At the GGA-PBEsol level, a TiO2/GeO2 superlattice (rutile phase, (001) stacking) (5/1 cation-layer stacking, stress-free) (remark: not checked against measurements) shows an energy relative to 0.833 rutile TiO2 + 0.167 rutile GeO2 of 37.2 meV per formula unit.